Calculated properties

At the DFT (r2SCAN) level, CuAuZn6 (P-1) shows an intensity reflection coefficient at 450 nm of 67 %, an intensity reflection coefficient at 550 nm of 64 %, an intensity reflection coefficient at 633 nm of 65 % and an intensity reflection coefficient at 650 nm of 66 %.
At the DFT (r2SCAN) level, Cu7Au3Al4 (C2/m) shows an intensity reflection coefficient at 450 nm of 52 %, an intensity reflection coefficient at 550 nm of 49 %, an intensity reflection coefficient at 633 nm of 60 % and an intensity reflection coefficient at 650 nm of 63 %.
According to DFT (r2SCAN), Ir2InB2 (I4/mmm) has an intensity reflection coefficient at 450 nm of 42 %, an intensity reflection coefficient at 550 nm of 44 %, an intensity reflection coefficient at 633 nm of 42 % and an intensity reflection coefficient at 650 nm of 42 %.
At the DFT (r2SCAN) level, Ti3CoAl3Si2 (P-62m) shows an intensity reflection coefficient at 450 nm of 52 %, an intensity reflection coefficient at 550 nm of 51 %, an intensity reflection coefficient at 633 nm of 51 % and an intensity reflection coefficient at 650 nm of 51 %.
At the DFT (r2SCAN) level, Sc4Co3Ni (P4/mmm) shows an intensity reflection coefficient at 450 nm of 46 %, an intensity reflection coefficient at 550 nm of 43 %, an intensity reflection coefficient at 633 nm of 44 % and an intensity reflection coefficient at 650 nm of 44 %.
At the DFT (r2SCAN) level, Zr4TiGa3 (Pmm2) shows an intensity reflection coefficient at 450 nm of 50 %, an intensity reflection coefficient at 550 nm of 52 %, an intensity reflection coefficient at 633 nm of 55 % and an intensity reflection coefficient at 650 nm of 55 %.
According to DFT (r2SCAN), CaRhGe3 (I4mm) has an intensity reflection coefficient at 450 nm of 49 %, an intensity reflection coefficient at 550 nm of 46 %, an intensity reflection coefficient at 633 nm of 63 % and an intensity reflection coefficient at 650 nm of 66 %.
According to DFT (r2SCAN), La2CuS4 (P2_1/m) has an intensity reflection coefficient at 450 nm of 25 %, an intensity reflection coefficient at 550 nm of 25 %, an intensity reflection coefficient at 633 nm of 22 % and an intensity reflection coefficient at 650 nm of 22 %.
According to DFT (r2SCAN), Sc2Rh12Si7 (P-3) has an intensity reflection coefficient at 450 nm of 52 %, an intensity reflection coefficient at 550 nm of 58 %, an intensity reflection coefficient at 633 nm of 59 % and an intensity reflection coefficient at 650 nm of 58 %.
According to DFT (r2SCAN), Hf8Pd3Ag (P4/mmm) has an intensity reflection coefficient at 450 nm of 53 %, an intensity reflection coefficient at 550 nm of 54 %, an intensity reflection coefficient at 633 nm of 58 % and an intensity reflection coefficient at 650 nm of 58 %.
According to DFT (r2SCAN), Sc6C2Bi3 (I4/mmm) has an intensity reflection coefficient at 450 nm of 44 %, an intensity reflection coefficient at 550 nm of 41 %, an intensity reflection coefficient at 633 nm of 40 % and an intensity reflection coefficient at 650 nm of 40 %.
At the DFT (r2SCAN) level, Ca2Rh2Sn (P4/mbm) shows an intensity reflection coefficient at 450 nm of 54 %, an intensity reflection coefficient at 550 nm of 52 %, an intensity reflection coefficient at 633 nm of 47 % and an intensity reflection coefficient at 650 nm of 48 %.